First-principles data

crystal  symmetry  system  method  remark  result
Mg2TiCuZn2CdSi2  Amm2  -  SG4  -  density of states within about 0.4 eV of the Fermi level 0.321 states/eV per atom; energy of mixing from Mg3CuZn2CdSi2 and Ti3CuZn2CdSi2 in the Amm2 structure -16.84 meV/atom
Mg<sub>4</sub>Au<sub>3</sub>Ge  P4/mmm  neutral Ge<sub>Mg</sub> (next to 8 Au and 6 Mg), 32-atom cell  GGA-PBEsol  doubtful  density of states within about 0.4 eV of the Fermi level 0.281 states/eV per atom
SrCaLa2In4  R-3m  Sn substituting for In (14-fold site), 1 in 16  r²SCAN  -  density of states within about 0.4 eV of the Fermi level 0.607 states/eV per atom
BaSr<sub>4</sub>Ca<sub>8</sub>  C2/m  -  LDA  -  density of states within about 0.4 eV of the Fermi level 1.359 states/eV per atom
Y<sub>3</sub>Pt<sub>2</sub>Ni  P2<sub>1</sub>/m  neutral V<sub>Y</sub> (next to 2 Ni and 5 Pt), 24-atom cell  r²SCAN+rVV10  -  density of states within about 0.4 eV of the Fermi level 0.592 states/eV per atom
CrNiP  P-62m  neutral P vacancy (9-fold site), 27-atom cell  GGA-PBEsol  doubtful  density of states within about 0.4 eV of the Fermi level 0.868 states/eV per atom; spin polarisation near the Fermi level 12.80 %; net spin moment of the cell 10.12 μB; largest spin moment on one atom 2.433 μB
LaAg<sub>8</sub>Cu<sub>4</sub>  C2/m  Au<sub>Ag</sub> (14-fold site), 1 in 16  HSE  -  density of states within about 0.4 eV of the Fermi level 0.295 states/eV per atom
Cr<sub>2</sub>Rh<sub>3</sub>  I4/mmm  neutral O<sub>i</sub>, 25-atom cell  AM05  -  density of states within about 0.4 eV of the Fermi level 0.969 states/eV per atom